[HSE06 on r2SCAN geometries] amorphous In-Ga-O with In:Ga = 3:1, In atom (bonded to 6 O at 2.09 to 2.30 Å), undefected host, quenched structure no. 2 (remark: such values missed their lab check, which had only other elements; a learned potential made the glass): C_Q (e²qQ/h) of ¹¹⁵In = 257 MHz
[PBE0-D3(BJ)] gaseous BF3(thf), thf: tetrahydrofuran: shortest B–F bond distance between the central atom and a ligand = 1.357 Å, longest B–F coordination distance at the B center = 1.369 Å, distance from the central B to the ligand O atom = 1.640 Å, intrinsic atomic orbital charge on the central B = 0.92 e, atoms-in-molecules (AIM) charge of the central B atom = 2.47 e